Simulation summary

Crystal, Symmetry, Case, Functional, Remark, Result
decomposition of surface-bound H2O to surface-bound OH and H on Ru(0001) with 2.9 coadsorbed PF3 per nm², -, 1.02 nm² cell, r2SCAN+rVV10//rev-vdW-DF2, the same calculation in rev-vdW-DF2 missed its lab check on clean surfaces' barriers; any barrier to entering the layer is left out, saddle-point energy with respect to the gaseous reactant 0.08 eV
Si(001)–Al2O3 interface, -, O atom (bonded to 3 Al at 1.73 to 2.03 Å; 3.3 Å from the defect's centre; 2.5 Å into the amorphous Al2O3 from the interface) at a Si dangling bond (backed by two Si and one O) (charge -1; 0.6 Å into the Si from the interface) in a stack, HSE06, one small model of the interface, q_IAO(O) in the ground state -0.91 e
free sheet of graphene, -, "one impact of a neutral 25 eV Ar atom, incident along the normal, aimed at a point 0.1 Å from the highest C atom, on a line that passes 0.10 Å from C at the top and 1.36 Å from C at the top, slab at 0 K, depths below the host's highest atom, negative above it", r2SCAN molecular dynamics, "one trajectory, not a mean", E_kin of the slab at 1.2 fs 0.00 eV; E_kin of the slab at 7.1 fs 0.00 eV; E_kin of the slab at 13.1 fs 0.07 eV; E_kin of the slab at 19.8 fs 1.47 eV; E_kin of the slab at 23.1 fs 3.59 eV; E_kin of the slab at 33.3 fs 9.91 eV
amorphous Ga2O3, -, "O atom (bonded to 3 Ga at 1.85 to 1.95 Å) (the highest in coupling of 4 such), defect-free, quenched sample 7", LAK on r2SCAN geometries, such values missed their lab check; a learned potential made the glass, ¹⁷O C_Q 5.50 MHz
a-In-Zn-O (cation ratio In:Zn = 1:2), -, "Zn atom (neighbours O at 1.86, 1.88 and 1.93 Å; nearest metal Zn at 2.86 Å; 2.34 Å from the defect) at an O vacancy (charge +2; the missing O was bonded to 2 In and 2 Zn; nearest metals Zn at 2.1 Å, Zn at 2.3 Å, In at 2.4 Å, In at 2.4 Å and Zn at 2.8 Å)", LAK on r2SCAN geometries, such values missed their lab check; a learned potential made the glass; includes a lasting rearrangement of the glass, ⁶⁷Zn NQCC (C_Q) 52.6 MHz; electric field gradient asymmetry parameter 0.40
amorphous In-Ga-Zn oxide (In:Ga:Zn = 3:1:1), -, "O atom (bonded to 3 In and 1 Ga; 2.65 Å from the defect) at an O vacancy with one H 2.2 Å away (charge -1; as H on metal; the missing O was bonded to 4 In; the metals nearest to the vacant site are In at 1.8 Å, In at 2.0 Å, In at 2.4 Å, In at 2.6 Å and In at 3.7 Å)", HSE06 on r2SCAN geometries, "such values missed their lab check; a learned potential made the glass; it may ionize in a larger cell; metals trap two of the electrons, and in HSE06 such forms are almost never as stable as charge +1; the sign means little, as η is near 1", ¹⁷O C_Q 2.49 MHz
ScF3(100) at its fivefold site, -, "reaction Sc* + F* + CH3COOH(g) → Sc(CH3COO)* + HF(g) at a top Sc atom (originally bonded to 5 F), 1.62 nm² cell", ωB97M-V//r2SCAN+rVV10, not checked against measurements; includes a rearrangement of the surface, reaction energy of the ligand's uptake -0.90 eV
a-In-Zn-O (cation ratio In:Zn = 1:5), -, "Zn atom (bonded to 4 O at 1.91 to 2.09 Å), defect-free, quenched sample 6", LAK on r2SCAN geometries, such values missed their lab check; a learned potential made the glass, ⁶⁷Zn NQCC (C_Q) 36.7 MHz
reaction Ta(NH3)(Cp)* → Ta(Cp)* + NH3* on N-terminated ε-TaN(10-11), -, -, r2SCAN+rVV10//rev-vdW-DF2, this method puts whole depositions too far uphill, reaction energy for separately adsorbed reactants and products -0.54 eV
Fd-3m diamond doped to a level of 5.5×10²¹/cm³ by replacing 3.12% of its C with N, -, "periodic array of neutral dopants, at the undoped r2SCAN lattice, site symmetry 3m, no spin-orbit coupling", r2SCAN, not checked against measurements, "doping-induced energy shift of the lowest VBM sublevel, minority spin -0.205 eV; VBM spectral weight in the lowest of its split levels (minority spin) 65 %; ΔE on doping, 2nd-lowest split VBM level (minority spin) 0.301 eV; spectral weight of the 2nd-lowest sublevel of the split VB edge for minority spin 29 %"
amorphous In-Ga-Zn oxide (In:Ga:Zn = 2:3:1), -, "O atom (bonded to 3 In; 3.31 Å from the defect) at an O vacancy holding one H (charge -1; as H on metal; the missing O was bonded to 2 In and 2 Ga; nearest metals Ga at 1.8 Å, In at 2.4 Å, Ga at 2.5 Å, In at 3.1 Å and In at 3.3 Å)", r2SCAN, "such values missed their lab check; a learned potential made the glass; it may ionize in a larger cell; metals trap two of the electrons, and in HSE06 such forms are almost never as stable as charge +1", ¹⁷O C_Q 5.90 MHz; electric field gradient asymmetry parameter 0.37
rhombohedral BaTiO3, R3m, "interstitial Pt, with the pure elements as reservoirs", r2SCAN with HSE06 band edges, a lower state may be missing; not checked against measurements, formation energy with the Fermi level at midgap 4.11 eV; lowest-formation-energy charge state at midgap 2 e